Calculated properties

IrO2 in P42/mnm, Pt dissolved, rich limits set by the pure elements or spontaneous vacancies, ignoring other compounds by RPBE on r2SCAN geometries (remark: the same calculation in r2SCAN missed its lab check; this route is in doubt) => activation energy for Ir-vacancy-mediated diffusion at equilibrium under Ir-rich conditions, referenced to the most stable site 6.20 eV, equilibrium E_a for Ir-vacancy-assisted diffusion from the ground-state site, O-rich 4.37 eV
IrSi in Pnma, Co dissolved, rich limits set by the pure elements or spontaneous vacancies, ignoring other compounds by PBEsol on r2SCAN geometries (remark: the same calculation in r2SCAN missed its lab check) => activation energy for Ir-vacancy-mediated diffusion at equilibrium under Ir-rich conditions, referenced to the most stable site 4.64 eV, equilibrium E_a for Ir-vacancy-assisted diffusion from the ground-state site, Si-rich 3.18 eV